Rb2TlSbO4 [Imm2], in the Rb2TlPO4 lattice by GGA-PBEsol → calculated lowest direct band-gap energy E_dir 2.699 eV
In7PAs6 [R3m], -1% [11-20] uniaxial strain by HISS → calculated lowest direct band-gap energy E_dir 0.896 eV, strain energy 0.798 meV per atom, σ_uniaxial (tensile > 0) -0.939 GPa
Ge3SeTe2 [P3m1], ε_biax = +2.4% in the (0001) plane by GLLB-SC → calculated lowest direct band-gap energy E_dir 1.100 eV
MgCd3S2Se2 [R3m], ε_biax = -1% in the (0001) plane by HSE → calculated lowest direct band-gap energy E_dir 1.282 eV, strain energy 1.780 meV per atom, mean biaxial stress (tension positive) -1.373 GPa